DFT results

Within r2SCAN, the recoil ejection of H from the surface of Si(111) with one H on every top Si atom and 10.4 per nm² of further H added (outermost H atom with 1 H-Si bond to the surface, recoil along the outward surface normal, 1.15 nm² cell, 0 K) (remark: Bader's method divides the host's own bonds unreliably) is found to have a mean Bader charge of the Si bonded to it (before the kick) of 1.36 e.
The recoil ejection of SiO3 from the surface of Si₃N₄ (β phase) (101̄0), bare prior to replacing 2 N with 3 O (6.0 per square nanometre) (SiO₃ kicked as a unit along the outward surface normal, shared ligands included, bound by 1 Si-O and 3 O-Si bonds, Si 2.42 Å below the topmost atom, 1.32 nm² supercell, T = 0 K) was studied in r2SCAN, where its mean Bader charge of the Si bonded to it (before the kick) equals 3.17 e.